rev-vdW-DF2 predicts that an ordered monolayer of the sulfonic acid C4H10O3S (R-SO3H → RSO3* + H*, R = butyl, H* on a surface anion) on bare tetragonal SrTiO3(001), TiO2-ended (areal density 2.2 nm⁻², 2-molecule supercell) (remark: this kind of calculation missed its lab check; such changes were mostly too negative) has a work function change upon coating (vacuum level shift, no band bending) of -0.10 eV.